Simulation summary

C18H22Al2O4Se2 [P-1] (external pressure of 1 GPa) was studied in rVV10, where its calculated bandgap equals 3.3 eV. Ti4AuC2As [P-6m2] was studied in PET-OMat-S (machine-learned potential), where its c44 equals 71.57 GPa, its Poisson's ratio (Voigt–Reuss–Hill average) equals 0.310, its speed of sound (longitudinal, polycrystalline) equals 5.799 km s⁻¹, its transverse wave speed c_T in a polycrystalline solid equals 3.042 km s⁻¹ and its Θ_D (elastic) equals 423.4 K.